First-principles data

At the PBEsol ΔSCF on r2SCAN+rVV10 geometries level, a surface Hf atom (bonded to 6 O, and to F of the adsorbate; 1.1 Å below the adsorbate-free surface's top heavy atom) beside intact adsorbed HF on hydroxylated monoclinic HfO2(001), with 7.6 bridging OH per nm² (coverage 0.95 per nm²) (remark: its lab check passed, but had no case like this; its calibration, in a metal, may not carry over; at best metastable, as a reacted form is lower; less sure for a transition metal in a compound) shows a Hf 4f7/2 core ionization energy (relative to the vacuum level of the surface with no adsorbate, calibrated using one experimental peak) of 21.22 eV.